BaSrZr$_{2}$O$_{6}$ (space group Pmm2, no. 25), +0.75% equibiaxial strain in (001); r2SCAN; strain energy per atom: 1.803 meV atom⁻¹; average in-plane stress (tensile positive): 2.610 GPa